KBa2BiO5 [Immm] was studied in r2SCAN meta-GGA, where its maximum distance from K to its first-shell neighbors equals 3.239 angstrom.

Within r2SCAN meta-GGA, K4H2ClBr [P2/m] (at 8 GPa) is found to have a maximum distance from K to its first-shell neighbors of 2.984 angstrom and a volumetric change of -25.91 %.

Within DFT (PBEsol), KBr2 [C2/m] (+1.5% biaxial strain in the (100) plane) is found to have a maximum distance from K to its first-shell neighbors of 3.385 angstrom and an out-of-plane strain normal to (100) of -2.200 %.

Within r2SCAN meta-GGA, K2NaLiSSe [Pmm2] (-0.5% biaxial strain in the (100) plane) is found to have a maximum distance from K to its first-shell neighbors of 3.482 angstrom and an out-of-plane strain normal to (100) of 0.301 %.

Rb2K3AgO2Te [Pmm2] (+3% biaxial strain in the (100) plane) was studied in r2SCAN meta-GGA, where its maximum distance from K to its first-shell neighbors equals 2.863 angstrom and its out-of-plane strain normal to (100) equals -1.659 %.

K2PtS2 [Cmc21] (at 3 GPa) was studied in r2SCAN meta-GGA, where its maximum distance from K to its first-shell neighbors equals 4.089 angstrom and its volumetric change equals -6.615 %.

K3Na6As2P [Immm] (-1.5% biaxial strain in the (010) plane) was studied in HSE06 hybrid DFT, where its maximum distance from K to its first-shell neighbors equals 3.174 angstrom and its out-of-plane strain normal to (010) equals 1.212 %.

Within r2SCAN meta-GGA, KNa2ZnH5 [Immm] (-0.5% biaxial strain in the (001) plane) is found to have a maximum distance from K to its first-shell neighbors of 2.875 angstrom and an out-of-plane strain normal to (001) of 0.231 %.